Q: What does optB88-vdW//rev-vdW-DF2 give for Ir(acac)3* -> Ir(CH<sub>3</sub>C(O)CC(CH<sub>3</sub>)O)(acac)2* + H* on Ir(211), O precoverage 5.5 per nm² (1.82 nm² cell, acac: acetylacetonate) (remark: the same calculation in rev-vdW-DF2 missed its lab check on clean surfaces' barriers; the layer rearranges into a higher form than its reference, and a lower one may exist; the search may have missed a lower arrangement of the layer; any barrier to entering the layer is left out)?
A: The energy of the transition state relative to the gas-phase reactant is -1.02 eV.

Task: estimate the optB88-vdW//rev-vdW-DF2 result for the reaction Ru(dmpd)2* → Ru(CH3C(CH)CHC(CH2)CH3)(dmpd)* + H* on Ru(10-15) precovered with 5.9 CO per nm² (1.69 nm² cell, dmpd: 2,4-dimethylpentadienyl) (remark: the same calculation in rev-vdW-DF2 missed its lab check on clean surfaces' barriers; any barrier to entering the layer is left out).
Answer: energy of the transition state relative to the gas-phase reactant -3.29 eV

Task: estimate the optB88-vdW//rev-vdW-DF2 result for the reaction Mo(C6H6)(CO)3* → Mo(cyclo[CCHCHCHCHCH])(CO)3* + H* on Mo(110) precovered with 9.1 CO per nm² (1.75 nm² cell) (remark: the same calculation in rev-vdW-DF2 missed its lab check on clean surfaces' barriers; the barrier may be too high, as the path starts above the reactants' lowest state; any barrier to entering the layer is left out).
Answer: energy of the transition state relative to the gas-phase reactant -1.69 eV